First-principles data

Task: estimate the PBEsol ΔSCF on r2SCAN+rVV10 geometries result for a C atom (in C11H10Co2O5; bonded to 3 H and C; one of 3 alike) of the adsorbed product of the step CCTBA → CO* + C11H10Co2O5* (CCTBA dissociates at its Co-C bond) on clean (0001)-oriented α-Al2O3 surface (0.73 nm⁻² coverage) (remark: not checked against measurements; the product may have lower forms).
Answer: core-level C 1s binding-energy shift (relative to C bonded to 3 H and C in gaseous CCTBA) -0.71 eV

Task: estimate the HSE06 result for a V_N-Ge_Si pair in β-silicon nitride (lowest-energy structure taken separately for each charge) (remark: the supercell may bias an open shell's anisotropy; its two charges lie on unlike sites or axes; it may have changed its form; a charge isn't stable at this strain; not checked against measurements).
Answer: Fermi level above EV at which the stable charge state changes between 0 and -1, with +2% biaxial strain in the (001) plane 3.017 eV

Q: What does r²SCAN give for one impact of a neutral 35 eV Ar atom on (100) surface of silicon, initially bare with p(2×2) buckled dimers, after addition of 13.5 fluorine atoms per square nanometer (incident along the surface normal, aim point 0.1 Å from the topmost Si, trajectory 1.30 Å from one F (0.8 Å above the top) and 1.50 Å from another F (0.6 Å above the top), T = 0 K) (remark: not checked against measurements; one trajectory, not a mean)?
A: The ΔE from the pre-impact slab and free projectile to the relaxed slab and everything that left it, at rest is 2.55 eV.

Q: What does r²SCAN give for an extra Ga atom in amorphous Al3O3N (charge +1, mean over cells' lowest sites) (remark: a learned potential made the glass)?
A: The Bader charge on the Ga atom is 0.65 e and the total spin moment M_tot is 0.0 Bohr magnetons.

Q: What does rev-vdW-DF2 give for the band of the O-H stretch of hydrogen-bonded OH bonded to Al (one mode per cell) at the reacting site after the step O-H* + SiMe3(NMe2) → O-SiMe3* + HNMe2 on AlN(10-10) surface with each top-layer Al capped by one OH and each top-layer N by one H (0.9 nm² supercell) (remark: not checked against measurements; the product may have lower forms)?
A: The surface-normal component of the infrared intensity per cell is 4.1 km/mol.

Task: estimate the r²SCAN result for an In atom (bonded to 6 O; 3.65 Å from the defect) at an O vacancy holding one H (charge +1; as H on metal; the missing O was bonded to 2 In and 2 Ga; nearest metals Ga at 1.8 Å, Ga at 2.6 Å, In at 2.7 Å, Ga at 3.5 Å and Ga at 3.5 Å) in amorphous oxide of In and Ga in the atomic ratio 2:1 (remark: not checked against measurements; a learned potential made the glass; includes a lasting rearrangement of the glass; without the cell's charged background, about 0.2 eV higher per unit of positive charge; with the core hole its sign may differ).
Answer: In 1s BE shift (initial state only) vs. mean In BE of the defect-free film -0.38 eV and ΔEB(In 1s, initial state) with respect to the same site in the defect-free cell -0.15 eV

Task: estimate the r2SCAN+rVV10 result for the reaction 1/2 O2(g) → O(surface) on O-covered Ir(111) at a coverage of 1.3 O atoms/nm², starting from the clean surface (surface unit cell of 0.76 nm²) (remark: this method missed its lab check).
Answer: mean differential reaction energy over the range from zero to this coverage -2.00 eV

Task: estimate the r2SCAN+rVV10 result for SiO2(101)-supported Al_6 (α-cristobalite phase, 2.4 –OSiMe3 and 2.4 –OH per nm² of surface) (putative global minimum, unreacted with the surface) (remark: this method missed its lab check; may include a change of the surface itself; an atom lies within the surface; rests on an intact structure that is metastable against reacting with the surface).
Answer: excess energy per atom relative to the bulk metal 1.57 eV, energy released per atom on forming the adsorbed cluster from free gas-phase atoms (positive if exothermic) 2.17 eV, energy cost of dividing into two surface-bound clusters with 4 and 2 atoms 3.26 eV and energy cost of dividing into two surface-bound clusters with 3 and 3 atoms 3.32 eV

Q: What does r2SCAN ΔSCF on r2SCAN+rVV10 geometries give for a Zr atom (in H2O2Zr; bonded to 2 O, and to 2 O of the surface) of the adsorbed product of the step O-H* + O-Zr(OH)3* → (O)2Zr(OH)2* + H2O (earlier: ZrCl4 binds at O-H and loses Cl as HCl, then H2O replaces the grafted group's Cl with OH, releasing HCl (three times)) on surface-hydroxylated m-HfO2(-111) (2.3 OH_t and 2.3 OH_br per nm²) (0.76 nm⁻² coverage) (remark: not checked against measurements; the product may have lower forms; less sure for a transition metal in a compound)?
A: The Zr 3d5/2 binding energy shift relative to Zr bonded to 4 Cl in gas-phase ZrCl4 is -2.41 eV, the Zr 3d5/2 CLS in the initial-state approximation, relative to Zr bonded to 4 Cl in an isolated ZrCl4 molecule is -1.72 eV and the screening term in ΔEB(Zr 3d5/2) relative to Zr bound to 4 Cl in ZrCl4(g) is -0.69 eV.

Q: What does rev-vdW-DF2 give for an ordered monolayer of the phosphonic acid C12H11O3P (R-PO(OH)2 → RPO3H* + ½ H2, R = biphenyl-4-yl) on bare Al(111) surface (molecular coverage 4.84 nm⁻², 2 per periodic cell) (remark: this kind of calculation missed its lab check)?
A: The molecular layer thickness, taken as the vertical distance from the uncoated surface's top atom to the layer's top atom, H not counted is 11.6 Å.

Q: What does harmonic transition-state theory on RPBE//rev-vdW-DF2 give for CH3CH2I(ads) → CH3CHI(ads) + H(ads) on Mo(110) at a CH2CHCH2 precoverage of 2.7 nm⁻² (1.12 nm² surface supercell) (remark: the barrier may be too high, as the path starts above the reactants' lowest state; any barrier to entering the layer is left out; may be too fast, as any rise to the separated fragments isn't counted; a reactant or product has no intact minimum; further bonds break past the saddle)?
A: The decadic logarithm of the reactive sticking coefficient at 300 °C in the absence of blocking by the layer is -12.6.

Task: estimate the HSE06 result for K_Mo in 2H-molybdenum diselenide (P6_3/mmc) (remark: not converged with the cell's size; a less sure level; a charge may not be stable).
Answer: (+/0) donor level above the valence band 0.05 eV and (+/0) donor level below the conduction band 1.37 eV